With hybrid DFT (HSE06), we obtain for ordered Cd$_{0.5}$Hg$_{0.5}$S in #11 (remark: doubtful: it includes the strain energy of another functional's geometry) a formation energy from the elements of -0.37 eV/atom.
Calculations on ordered Sn$_{0.5}$Si$_{3.5}$C in #8 (+0.8% isotropic strain within the (001) plane) with hybrid DFT (HSE06) (remark: doubtful) yield a calculated smallest direct gap of 0.811 eV.
With DFT (PBEsol), we obtain for CdBe3S3Se in Amm2 a calculated smallest direct gap of 1.676 eV.
Calculations on Si2Te3 in P-31m (+1.5% shear strain between [1-100] and [11-20]) with hybrid DFT (HSE06) yield a N(E) within ~0.2 eV of E$_F$ of 0.311 states/eV per atom.